DFT results

Q: What does hybrid DFT (HSE06) give for rhombohedral MgInAsSe in R3m?
A: The calculated direct band gap is 1.29 eV and the mass density is 4.39 g/cm3.

Q: What does HSE06 with spin-orbit coupling where it matters, over all directions give for hexagonal Sc3Al3C2O5 in P6_3/mmc?
A: The electron band mass is 0.50 m_e.